Computed values

| Formula | Symmetry | System | Method | Remark | Energy to give off CO2 [eV per molecule] |
|---|---|---|---|---|---|
| C3 Na2 O7 | P-1, No. 2 | species: CO2, start: crystal | r²SCAN | the crystal is unstable | -0.27 |